Task: estimate the r²SCAN result for an O atom (bonded to 2 Ga and 1 Zn; 2.81 Å from the defect) at an O vacancy holding two H (charge +2; as one H on metal and a hydroxyl; the missing O was bonded to 1 In and 2 Ga; nearest metals Ga at 1.7 Å, In at 2.2 Å, Ga at 2.5 Å, Zn at 3.0 Å and Ga at 3.5 Å) in amorphous InGaZnO4 of low density (5.53 g/cm³) (remark: not checked against measurements; a learned potential made the glass; without the cell's charged background, about 0.2 eV higher per unit of positive charge; with the core hole its sign may differ).
Answer: initial-state O 1s core-level binding energy shift relative to the O average in the defect-free film 0.27 eV and change in the atom's initial-state O 1s binding energy on introducing the defect -0.03 eV